{"compound": "Nb3SiN", "space_group": "No. 63", "method": "optB88-vdW", "density of states N(E) averaged over approximately EF ± 0.2 eV [states/eV per atom]": 0.448}
{"compound": "CoCu2Al(010) surface", "space_group": "No. 12", "system": "d_slab = 8.1 Å", "method": "r2SCAN meta-GGA", "density of states N(E) averaged over approximately EF ± 0.2 eV [states/eV per atom]": 0.389, "spin polarisation near the Fermi level [%]": -14.70, "largest atomic spin magnetic moment [μB]": 1.858}